First-principles data

With HSE06, we obtain for a random alloy of ZnSnSb1.25P0.75 in I-42d a calculated fundamental gap including spin–orbit effects of 0.34 eV and a calculated bowing constant of the band gap of 2.30 eV.
With HSE06, we obtain for a random alloy of Sc0.125Y0.875VO4 in I41/amd a calculated fundamental gap including spin–orbit effects of 4.44 eV and a calculated bowing constant of the band gap of 0.13 eV.
With r2SCAN+rVV10, we obtain for UHf2S6 in C2/m a calculated fundamental gap including spin–orbit effects of 0.00 eV.
With HSE06, we obtain for a randomly mixed alloy of ScVxP1−xO4 (x = 0.75) in I41/amd a calculated fundamental gap including spin–orbit effects of 4.35 eV and a calculated bowing constant of the band gap of 2.79 eV.